Computed values

| Formula | Space group | Functional | Result |
|---|---|---|---|
| Cs2TlSc3F12 | R-3m | DFT-r2SCAN | electron eff. mass (ab plane) 3.7 m₀ |
| NaTl2HoI6 | R3 | r2SCAN+rVV10 | electron eff. mass (ab plane) 2.5 m₀; effective electron mass in the c direction 1.2 m₀ |
| Cs2CdThO4 | P2/m | DFT-r2SCAN | electron effective mass along b 0.34 m₀; effective electron mass at 12° to the a* axis 0.38 m₀; me* (12° from [001]) 0.42 m₀ |
| Cs2TaI4Br2 | C2/m | r2SCAN+rVV10 | electron effective mass along b 0.97 m₀; electron effective mass along a 1.3 m₀ |
| Be2InO2(PO4) | C2/c | DFT-r2SCAN | me* (12° from [001]) 0.54 m₀; electron effective mass along b 0.63 m₀; effective electron mass at 12° to the a* axis 0.76 m₀ |
| Ba2FeAs2O6 | C2/m | r2SCAN+U | me* (24° from [001]) 0.76 m₀; electron effective mass along b 2.0 m₀; electron effective mass along a direction 10° from [101] 2.4 m₀ |
| NaBiCl4 | C2/c | r2SCAN+rVV10 | electron effective mass along a direction 3° from [101] 1.4 m₀; electron effective mass along b 2.2 m₀; electron effective mass along a direction 9° from [10−1] 11 m₀ |
| KVO2(IO3)2·H2O | P212121 | DFT-r2SCAN | electron effective mass along a 8.0 m₀ |
| K2B2Se7 | C2/c | r2SCAN+rVV10 | effective electron mass at 14° to the a* axis 0.28 m₀; me* (14° from [001]) 1.9 m₀; electron effective mass along b 6.3 m₀ |
| C13H10Cl2O3 | P-1 | r2SCAN+rVV10 | electron effective mass along a direction 14° from [01−1] 3.5 m₀; electron m* at 13° relative to the a axis 9.2 m₀; electron effective mass along a direction 11° from [011] 21 m₀ |
| cotunnite-type calcium fluoride | - | DFT-r2SCAN | electron effective mass along b 0.64 m₀; effective electron mass in the c direction 0.67 m₀; electron effective mass along a 0.72 m₀ |
| C3H7O2N | P-1 | r2SCAN+rVV10 | electron effective mass along a direction 21° from [1−10] 2.3 m₀; electron effective mass along a direction 18° from [110] 3.1 m₀; me* (16° from [001]) 7.9 m₀ |
| Fr2LiMnH6 | P-3m1 | DFT-r2SCAN | electron eff. mass (ab plane) 2.0 m₀; effective electron mass in the c direction 1.3 m₀ |
| BaYAuSe3 | P21/m | r2SCAN+rVV10 | electron effective mass along b 0.31 m₀; electron effective mass along a 0.33 m₀; conduction-band effective mass normal to the (001) plane 2.4 m₀ |
| Cs2ThW3O12 | R-3m | DFT-r2SCAN | electron eff. mass (ab plane) 0.80 m₀ |
| Ba2P7Cl | P21/m | r2SCAN+rVV10 | electron effective mass along b 0.41 m₀; me* (18° from [001]) 0.70 m₀; effective electron mass at 18° to the a* axis 1.0 m₀ |